Task: estimate the DFT (LDA) result for MoVSe4 [P-6m2].
Answer: density of states within about 0.4 eV of the Fermi level 0.335 states/eV per atom, spin polarisation near the Fermi level -15.31 % and largest spin moment on one atom 0.919 μB